Computed values

## Cd2S2SeZn (space group P3m1), neutral vacant Cd site (next to 1 S and 3 Se), 24-atom cell, from the pure elements
DFT-r2SCAN results
remark: doubtful
formation energy E_f: 3.45 eV